optB88-vdW//rev-vdW-DF2 run on HCOOH(a) → HCO(a) + OH(a) on chlorine-precovered rhodium (211) at 5.6 Cl nm⁻², 1.07 nm² cell (remark: the same calculation in rev-vdW-DF2 missed its lab check on clean surfaces' barriers; the barrier may be too high, as the path starts above the reactants' lowest state; the layer rearranges into a higher form than its reference, and a lower one may exist) finished: activation barrier from the adsorbed reactant = 1.05 eV, reverse activation barrier from the separately adsorbed products = 0.72 eV, energy of the transition state relative to the gas-phase reactant = 0.39 eV, energy of the transition state less that on the clean surface, both relative to the gas = 0.79 eV